crystal	system	functional	remark	isotropic part of the ¹³⁹La hyperfine tensor [MHz]	lanthanum-139 axial hyperfine parameter b (with A∥ = a + 2b) [MHz]
A-lanthanum oxide	F on the O site paired with Ge on the La site, charge -1, spin 1/2, on the O site with 4 La at a mean 2.39 Å, about C1 symmetry, nucleus: La with 7 O at 2.35 to 2.81 Å, 3.9 Å from the atom with the most spin	r²SCAN on HSE06 geometries	this charge is never the stable one; the isotropic part lacks core polarization	18.7	2.03